Computed values

When the band of the Si-O stretch of OH bonded to Si (mixed with the motion of the slab's own bonds; the higher in wavenumber of 2 such; one mode per cell) at the reacting site after the step Mg-O-H* + HfCl4 → Mg-O-HfCl3* + HCl (earlier: MgCp2 binds at O-H and loses Cp as CpH, then H2O replaces the grafted group's Cp with OH, releasing CpH) on α-cristobalite SiO2(101) with 4.9 single silanols per nm² (1.6 nm² cell) is calculated with r2SCAN+rVV10 (remark: such values missed their lab check in r2SCAN+rVV10; the product may have lower forms), the harmonic normal-mode frequency is 985 1/cm and the ν̃_harm with H replaced by ²H is 959 1/cm. When the O_Se–V_W pair in 2H-WSe2 (2H polytype, at the measured lattice, charge -3, Cs symmetry, local vibrational mode: the 4th highest of 4, mostly of atoms other than the defect's O, in a phonon gap) is calculated with r2SCAN (remark: its lab check passed, but had no case like this), the mode frequency (harmonic) is 155 1/cm. When the band of the rock of CH3 bonded to C (mixed with the rock of CH3 bonded to N; the higher in wavenumber of 2 such; 2 modes per cell) at the reacting site before the step N-Hf(NH2)(NEtMe)2* + NH3 → N-Hf(NH2)2(NEtMe)* + HNEtMe (earlier: Hf(NEtMe)4 binds at N-H and loses NEtMe as HNEtMe, then NH3 replaces the grafted group's NEtMe with NH2, releasing HNEtMe) on β-Si3N4(0001) with 6.0 NH2/nm² and 6.0 NH/nm² (1.5 nm² per periodic cell) is calculated with rev-vdW-DF2 (remark: such values missed their lab check in r2SCAN+rVV10), the intensity-weighted band center in the harmonic approximation is 1060 1/cm. When N_O in rock-salt MgO (charge +4, Cs symmetry, local vibrational mode: the highest of 4) is calculated with PBEsol at r2SCAN's lattice (remark: its lab check passed, but had no case like this), the mode frequency (harmonic) is 965 1/cm. When the band of the rock of CH3 bonded to C (mixed with the bend of CH bonded to two C and Ru; 2 modes per cell) at the reacting site after the step Ru(EtCp)2 → C14H17Ru* + H* (Ru(EtCp)2 dissociates at a C-H bond of an ethyl's CH3) on bare Ir(111) (1.0 nm² cell) is calculated with PBEsol (remark: such values missed their lab check in r2SCAN+rVV10; the product may have lower forms), the intensity-weighted band center in the harmonic approximation is 1032 1/cm. We ran r2SCAN+rVV10 on a gain peak (mostly the C-H stretch of CH3 bonded to N; the lower in wavenumber of 2 such) in the infrared difference spectrum (after less before, reacting groups only, field normal to the surface, 20 cm-1 line width) of the step O-H* + Hf(NMe2)4 → O-Hf(NMe2)3* + HNMe2 on AlN(10-10), with one OH on each top Al and one H on each top N (0.9 nm² cell) (remark: noisy force constants; the product may have lower forms) and found that its harmonic normal-mode frequency is 2950 1/cm. When the band of the O-H stretch of OH bonded to Hf and two Zr (one mode per cell) at the reacting site after the step O-HfCl3* + H2O → O-HfCl2(OH)* + HCl (earlier: HfCl4 binds at O-H and loses Cl as HCl) on hydroxylated (-111) surface of monoclinic ZrO2 with 4.5 bridging OH groups per nm² (1.3 nm² per periodic cell) is calculated with PBEsol (remark: such values missed their lab check in r2SCAN+rVV10; the product may have lower forms), the harmonic normal-mode frequency is 3632 1/cm. We ran RPBE at r2SCAN's lattice on the Hf_Al–H_i pair in theta-Al2O3 (charge -1, Cs symmetry, local vibrational mode: the highest of 3) and found that its harmonic frequency calculated in the 100-atom host supercell with one k-point is 1700 1/cm. When the band of the rock of CH3 bonded to Si (the highest in wavenumber of 3 such; 3 modes per cell) at the reacting site after the step SiMe3Cl → SiMe3* + Cl* on bare monoclinic HfO2(-111) (1.3 nm² cell) is calculated with PBEsol (remark: such values missed their lab check in r2SCAN+rVV10; the product may have lower forms), the intensity-weighted band center in the harmonic approximation is 828 1/cm. When the band of the Si-N stretch of NH bonded to Mo and Si (mixed with the Mo-N stretch of NH bonded to Mo and Si; the higher in wavenumber of 2 such; one mode per cell) at the reacting site after the step N-H* + MoO2Cl2 → N-MoO2Cl* + HCl on dimerized Si(100)-(2×1) slab with one Si–NH2 and one Si–H bond per dimer (all Si–NH2 on the same side of the row) (1.2 nm² per periodic cell) is calculated with rev-vdW-DF2 (remark: the product may have lower forms), the harmonic normal-mode frequency is 824 1/cm. We ran PBEsol on the band of the Si-N stretch of N bonded to three Ga and Si (mixed with the symmetric Ga-N stretch of N bonded to three Ga and Si; one mode per cell) at the reacting site after the step SiMe3(NMe2) → SiMe3* + NMe2* on clean GaN(10-10) slab (1.0 nm² per periodic cell) (remark: the product may have lower forms) and found that its harmonic normal-mode frequency is 735 1/cm. When the band of the antisymmetric Si-C stretch of CH3 bonded to Si (mixed with the rock of CH3 bonded to Si; one mode per cell) at the reacting site after the step SiMe3(NMe2) → SiMe3* + NMe2* on clean InP(110) slab (1.5 nm² per periodic cell) is calculated with PBEsol (remark: the product may have lower forms), the harmonic normal-mode frequency is 668 1/cm. When the band of the symmetric W-C stretch of C bonded to Mo, O and three W (mixed with the skeletal bend at C bonded to Mo, O and three W; the lower in wavenumber of 2 such; one mode per cell) at the reacting site after the step Mo(CO)6 → Mo(CO)5* + CO* on bare W(110) (1.1 nm² cell) is calculated with r2SCAN+rVV10 (remark: such values missed their lab check in r2SCAN+rVV10; the product may have lower forms), the harmonic normal-mode frequency is 542 1/cm. We ran rev-vdW-DF2 on the band of the Si-O stretch of O bonded to Si and two Y (one mode per cell) at the reacting site after the step O-H* + SiMe3(NMe2) → O-SiMe3* + HNMe2 on hydroxylated bixbyite Y2O3(111) surface with 3.1 bridging OH/nm² (1.9 nm² per periodic cell) (remark: such values missed their lab check in r2SCAN+rVV10; the product may have lower forms) and found that its harmonic normal-mode frequency is 916 1/cm. When the band of the rock of CH3 bonded to three Mo (mixed with the symmetric Mo-C stretch of CH3 bonded to three Mo; the lower in wavenumber of 2 such; one mode per cell) at the reacting site after the step NMe2* → NMe* + CH3* (earlier: NMe2 is adsorbed alone) on bare Mo(110) (1.1 nm² cell) is calculated with PBEsol (remark: such values missed their lab check in r2SCAN+rVV10; the product may have lower forms), the harmonic normal-mode frequency is 469 1/cm. When a vacancy of In next to interstitial H in CuAu-I ordered InGaAs2 in P-4m2 (In and Ga in alternate (001) planes (the real alloy is mostly random), charge -2, Cs symmetry, local vibrational mode: the 2nd highest of 3, a bend or wag of H across its bond to As) is calculated with RPBE at r2SCAN's lattice, the harmonic frequency calculated in the 64-atom host supercell with one k-point is 550 1/cm.